Simulation summary

compound; space group; system; theory; remark; result
freestanding (001)-oriented tetragonal ZrO₂ (P42/nmc) thin film with a thickness of 6 cation layers; -; indexed with a = 3.6 Å, b = 3.6 Å, c = 5.2 Å, coverage of 1 H₂O per 26 Å² on each surface; r²SCAN+rVV10; "not checked against measurements; the film left that phase as it relaxed, and what it became depends on the search"; "average bond length in cation layer 1 from the surface (averaged over both surfaces) 2.119 Å; average bond length in cation layer 2 from the surface (averaged over both surfaces) 2.141 Å; average bond length in cation layer 3 from the surface (averaged over both surfaces) 2.146 Å"
fully strained In₀.₅Ga₀.₅As on (001) InP; -; mean line of the regular In atoms inside the In0.5Ga0.5As in a stack; PBEsol on HSE06 geometries; "one small model of the interface; the alloy is an ordered stand-in"; standard deviation of the initial-state In 3d core-level shift across atoms 0.01 eV
aqueous [Ru(NO3)(H2O)5]²⁺; -; "octahedral, doublet, ligand bound by 1 O; ligand, in any protonation state: nitrate"; ωB97M-V/SMD//B3LYP-D4 with 12 explicit outer waters; -; net IAO charge on the outer-sphere waters 0.72 e
Si2N2O; Cmc21; B on Si's site next to a vacancy of N, charge -1, spin 1/2, about C1 symmetry, nucleus: Si with 1 O at 1.62 Å and 3 N at 1.73 to 1.74 Å, 2.91 Å from the atom with the most spin; PBEsol on HSE06 geometries; "this charge is never the stable one; the isotropic part lacks core polarization"; "²⁹Si isotropic hyperfine coupling constant -40.7 MHz; anisotropic ²⁹Si hyperfine constant b (A∥ = a + 2b) -1.85 MHz"
near-interface interstitial H atom in the Al₂O₃-on-GaN(0001) stack; -; 1.3 Å into the GaN from interface 1, the Ga face, (0001), of GaN against Al2O3, bonded to 1 N at charge +1, bonded to 1 Ga at charge -1, Fermi level at the VBM of GaN, against H2 molecules; HISS; "one site in one model; not checked against measurements"; formation energy of the +1 charge state -1.35 eV
reaction RuCl₃Br(g) + e⁻ → RuCl₂Br⁺(g) + Cl⁻(g) + e⁻; -; -; B2GP-PLYP-D3(BJ)//ωB97X-D3(BJ); "not checked against measurements; a ground state's spin is unsure"; 0 K thermochemical threshold energy 8.27 eV
gas-phase dissociative electron attachment e⁻ + SnCl3(NHMe) → SnCl3⁻ + NHMe; -; -; PBE0-D3(BJ)//ωB97X-D3(BJ); not checked against measurements; 0 K thermochemical threshold energy -1.41 eV
reaction 2 RuH2(PF3)4(g) + Si3H8(g) → Ru2Si3(s) + 8 PF3(g) + 6 H2(g); -; -; optB88-vdW//rev-vdW-DF2; this method missed its lab check, putting depositions too far uphill; "electronic energy change of the reaction, ΔE 0.90 eV; reaction free energy at 200 °C with each gas at 1 bar -6.87 eV; reaction free energy at 300 °C with each gas at 1 bar -8.33 eV; reaction free energy at 400 °C with each gas at 1 bar -9.77 eV"
amorphous SiO₂ with 4.1×10¹⁴ OH/cm²; -; "reaction Mo(CO)6 → Mo(CO)5* + CO at a full inhibitor layer of (dimethylamino)trimethylsilane (bound by SiMe3(NMe2) + H* → SiC3H9* + C2H7N; 2.8 per nm²), less one molecule per cell,, lateral cell area 1.45 nm², under 10 Pa of gas"; transition-state theory on HSE06-D3(BJ)//r²SCAN+rVV10; "not checked against measurements; one patch of a glass that a learned potential made; the slab has a lower form; with estimated vibrations"; "log10 of the site-normalised net rate (s⁻¹) at 150 °C, parallel reactions not considered -9.4; log10 of the site-normalised net rate (s⁻¹) at 250 °C, parallel reactions not considered -7.6; log10 of the site-normalised net rate (s⁻¹) at 350 °C, parallel reactions not considered -6.3"
bond scission in adsorbed SiClOC(CH₃)(CHC(CH₃)(O)) yielding the adsorbates SiOC(CH₃)(CHC(CH₃)(O)) and Cl on the Si-terminated (011) facet of PtSi (cell edges b < a < c); -; -; harmonic transition-state theory on RPBE//rev-vdW-DF2; -; "log10(k_1/s⁻¹), forward step, T = 200 °C 6.7; log10(k_1/s⁻¹), forward step, T = 300 °C 7.7; log10(k_1/s⁻¹), forward step, T = 400 °C 8.4; log10 of the reverse reaction rate per site in s⁻¹ at unit coverages and 300 °C 7.3"
H-terminated GaN(0001); -; reaction H* + H* → H2(g) (recombinative desorption) at two neighbouring top atoms (Ga-H and Ga-H), 0.75 ML H coverage, 1.05 nm² surface cell; HSE06-D3(BJ)//r²SCAN+rVV10; r2SCAN+rVV10 missed its lab check on barriers; "reaction barrier 2.68 eV; barrier for the back reaction of the adsorbed products 0.35 eV"
rutile stannic oxide; -; indium replacing tin, defect charge -1, conc. 1E20 cm-3, w/o free-carrier scattering, directional avg.; r²SCAN + T-matrix and Boltzmann transport; "this method missed its lab check on dopants that give free carriers; the defect's scattering is probably a little low"; lattice thermal conductivity at 300 K with defect scattering from force-constant changes only 43.8 W/m·K
A-lanthana; -; lanthanum vacancy, total magnetization (μB): 1 for q = 0, 0 for q = -1, metastable minimum for q = -1; r²SCAN; "the same atoms are lower as another defect; from an extrapolated curve; such values missed their lab check"; "structural relaxation energy of the q = 0 state from the atomic positions of the q = -1 state 0.86 eV; Huang–Rhys factor S for relaxation in charge state 0 from the geometry of charge state -1 30"
m-HfO₂(1̄11) fluorinated to 18.3 F atoms/nm²; -; one impact of a neutral 50 eV Ar atom, incident along the normal, aimed at a point 0.1 Å from the middle of the widest gap between the top atoms, on a line that passes 1.73 Å from F 1.0 Å above the top and 1.85 Å from F 0.3 Å above the top, slab at 0 K, depths below the host's highest atom, negative above it; r²SCAN molecular dynamics; one trajectory, not a mean; "rise in potential energy 25.2 fs into the simulation 27.25 eV; rise in potential energy 31.8 fs into the simulation 9.70 eV; rise in potential energy 38.7 fs into the simulation 13.56 eV; rise in potential energy 46.1 fs into the simulation 12.57 eV; rise in potential energy 61.5 fs into the simulation 18.98 eV; rise in potential energy 69.3 fs into the simulation 19.39 eV"
the gas-phase dissociative ionization e⁻ + SiMeEt → SiEt⁺ + CH3 + 2 e⁻; -; -; B2GP-PLYP-D3(BJ)//ωB97X-D3(BJ); not checked against measurements; 0 K thermochemical threshold energy 9.84 eV
amorphous phase of In-Ga-Zn-O with 3:2:1 cation stoichiometry; -; "O atom (bonded to 4 In; 3.21 Å from the defect) at interstitial H (charge -1; as H on metal; nearest metals In at 1.9 Å, In at 2.0 Å, Ga at 2.8 Å, Ga at 3.0 Å and In at 3.5 Å)"; r²SCAN; "such values missed their lab check; a learned potential made the glass; the structure isn't a minimum in HSE06; usually not the lowest form at this charge"; "C_Q (e²qQ/h) of ¹⁷O 3.03 MHz; η_Q 0.34"
cubic boron arsenide; F4̄3m; chlorine replacing arsenic, charge state 0, 2 unpaired spins, defect concentration 1e20 cm⁻³; PBEsol (partly with r²SCAN force constants) + T-matrix and Boltzmann transport; "the same calculation in r2SCAN missed its lab check; leaves out scattering by the defect's spin or reorientation; from a small supercell, whose images affect the defect strongly"; "lattice thermal conductivity κ_L at 300 K for a boundary mean free path of 20 nm 17.7 W/m·K; lattice thermal conductivity κ_L at 300 K for a boundary mean free path of 100 nm 43.2 W/m·K; lattice thermal conductivity κ_L at 300 K for a boundary mean free path of 1000 nm 75.8 W/m·K"
dissociation step CHC(ad) → CH(ad) + C(ad) on RhSi(011) with silicon termination (MnP-type unit cell with b < a < c); -; -; rev-vdW-DF2; this method missed its lab check; E_a from the adsorbed reactant 2.68 eV
aqueous oxidation of the Si-Si bond of Si(OSiH3)2(SiH3)-SiH3 (a cluster model of silicon under its native oxide) by peracetic acid; -; 3 additional explicit water molecules, 1 M etchant, stepwise oxidation; PBE0-D3(BJ)/SMD//B3LYP-D4; this method missed its lab check; "ΔG(separated reactants → reactant complex) at 25 °C 32.4 kJ/mol; Gibbs free energy of the first transition state (Si-O bond formation and 3 H transfers) relative to the separated reactants at 25 °C 70.5 kJ/mol; free energy of the adduct intermediate relative to the isolated reactants at 25 °C 72.4 kJ/mol; free energy of the second transition state (formation of the Si-O bond with cleavage of the Si-Si and O-O bonds) with respect to the isolated reactants at 25 °C 81.4 kJ/mol; ΔG of the product complex vs. separated reactants (25 °C) -499.1 kJ/mol"
clean W(110) surface; -; "reaction PhNMe2 → C8H10N* + H* (by C-H scission; PhNMe2 = N,N-dimethylaniline), supercell area of 1.13 nm²"; r²SCAN+rVV10; -; "net Bader charge of the reacting C atom at the TS 0.10 e; net Bader charge of the reacting H atom at the TS -0.09 e"
gas-phase reaction AlHMe2 + HF → AlHMeF + CH4; -; -; r²SCAN-D4//PBE0-D3(BJ); -; reaction enthalpy at 298 K -196.8 kJ/mol
gas-phase reaction SrEt2 → SrEt + Et; -; -; a collision-limit estimate on ωB97M-V//PBE0-D3(BJ); not checked against measurements; "log10(k∞,max/s⁻¹) at 200 °C -1.1; log10(k∞,max/s⁻¹) at 300 °C 2.4; log10(k∞,max/s⁻¹) at 400 °C 4.8"
gaseous As(CF3)2⁺; -; rearranged, cation of: bis(trifluoromethyl)arsenic; ωB97M-V//ωB97X-D3(BJ); -; multiplicity of the electronic ground state 1
amorphous gallium zinc oxide (5:1 Ga:Zn) with one O replaced by N; -; O site, pre-defect bonds to Ga of 1.87/1.93/1.95 Å, E_F = E_C, vs. ½N₂ and ½O₂; DD-PBE0; "a learned potential made the glass; not checked against measurements, and a related check on crystals missed; one site in one model"; "energy required to form the defect in charge state +1 6.74 eV; energy required to form the defect in charge state -1 2.81 eV"